Crystal, System, Method, Remark, Result
P at the fcc Rh Σ9 (221)[1-10] symmetric tilt GB, "replacing the least crowded rhodium atom, one solute atom for every 0.87 nm²", r2SCAN meta-GGA, this method missed its lab check, energy change on moving the solute from a substitutional site in bulk Rh to the segregation site -0.89 eV
"Cl at the Rh/TaN coincidence phase boundary, (111) plane of Rh against the N-terminated (0001) plane of WC-type TaN", "one solute per 1.00 nm² of interface, lattice-matched at 16:13 surface cells with a 13.9° twist, mismatch strain of 1.5% and 1.5% taken up by TaN", GGA-PBEsol, "not checked against measurements; an idealized interface, with no sites tried inside the TaN", "solute binding energy at the most stable site relative to a substitutional site in bulk Rh, negative if bound -1.57 eV"
S at the Rh(111)/TiN(001) coincidence interface, "one solute per 1.00 nm² of interface, lattice-matched at 16:11 surface cells with a 4.3° twist, mismatch strain of 2.4% and -0.8% taken up by TiN", RPBE, "not checked against measurements; an idealized interface, with no sites tried inside the TiN", "solute binding energy at the most stable site relative to a substitutional site in bulk Rh, negative if bound -1.13 eV"
"interfacial Mo in the Rh(111)/SiO2(0001) coincidence interface (crystalline SiO2, α-quartz structure, O-terminated)", "substitutional at the most loosely packed Rh site, 0.81 nm² per solute, 13:4 supercell matching, rotation 13.9°, in-plane strain in SiO2 of -1.5% and -1.5%", r2SCAN meta-GGA, "not checked against measurements; an idealized interface, with no sites tried inside the SiO2", energy change on moving the solute from a substitutional site in bulk Rh to the segregation site -0.03 eV
Si at the CSL interface of Rh(111) with two graphene layers, "substituting on the most open Rh site, one solute atom per 0.81 nm², matched at 13:16 surface cells, rotated by 13.9°, graphene strained by -1.6% and -1.6%", r2SCAN+rVV10, "not checked against measurements; an idealized interface, with no sites tried inside the graphene", energy change on moving the solute from a substitutional site in bulk Rh to the segregation site -0.54 eV
F at the coincidence interface of Rh(111) with bcc Ta(110), "substituting for Rh 0.5 Å from the interface plane, one solute atom per 0.75 nm², matched at 6:5 surface cells, rotated by 19.5°, Ta strained by -0.4% and -2.4%", r2SCAN meta-GGA, "not checked against measurements; an idealized interface, with no sites tried inside the Ta", energy change on moving the solute from a substitutional site in bulk Rh to the segregation site -1.47 eV